First-principles data

When ordered Ge$_{0.125}$Si$_{0.875}$ [R$\bar{3}$m] is calculated with HSE06, the volume is 21.6 Å³/atom.